1. BaMg2Ge2 (I4/mmm), Li substituting for Mg, 1 in 10: LDA (remark: doubtful: it includes the strain energy of another functional's geometry) substitution energy -0.1 eV